* initially bare TiN(100) with 2.8 O_N substitutions per nm², recoil ejection of TiO from the surface, outward normal kick, whole TiO moiety with shared ligands, anchored by 3 Ti-N, 1 Ti-O and 4 O-Ti bonds, Ti 0.22 Å below the highest atom, 0.71 nm² cell, 0 K: r2SCAN molecular dynamics (remark: not checked against measurements) estimated kinetic energy of outward center-of-mass motion of escaped TiO for a recoil of 11.07 eV 0.78 eV, estimated kinetic energy of outward center-of-mass motion of escaped TiO for a recoil of 16.81 eV 6.57 eV